r2SCAN+rVV10 run on vacuum-separated ZrO2 (011) slab containing 3 cation layers and constructed from the monoclinic structure (space group P21/c), bare (remark: not checked against measurements) finished: mean bond length in cation layer 1 (counted from the face with the higher vacuum level) = 2.074 Å, mean bond length in cation layer 2 (counted from the face with the higher vacuum level) = 2.109 Å, mean bond length in cation layer 3 (counted from the face with the higher vacuum level) = 2.059 Å